DFT results

| Formula | Space group | Case | Theory | Remark | Result |
|---|---|---|---|---|---|
| Nb4N5 (100) | I4/m | 10.2 Å film | r2SCAN | - | mean distance to the nearest neighbour 2.037 Å; distance between the film's outermost nuclei 9.770 Å; shortest distance between two atoms 1.874 Å |
| Cu4Co | - | (0001)-oriented film, about 10 Å thick ({111} on the underlying cubic axes) | MS-B86bl | - | net moment 0.3 μB/atom |
| Pd3Ru3Ta2 | Pmmm | - | optPBE-vdW | - | density of states within about 0.4 eV of the Fermi level 0.776 states/eV per atom |
| Bi2O2S | C2/c | Pb on the Bi site, 1 in 16 | r2SCAN | doubtful | net spin moment of the cell 0.999 μB |